Simulation summary

crystal  system  theory  remark  κL at 300 K with 1 × 10¹⁷ defects/cm³ [W/m·K]  lattice component of the thermal conductivity at 300 K with 1 × 10¹⁸ defects per cm³ [W/m·K]  phonon contribution to the thermal conductivity at 300 K with 1 × 10¹⁹ defects per cm³ [W/m·K]  lattice thermal conductivity κL (300 K, 1e20 defects/cm³) [W/m·K]
zinc-blende SiC  Pt substitutional on C, neutral  r2SCAN + T-matrix and Boltzmann transport  this method missed its lab check  500  471  354  148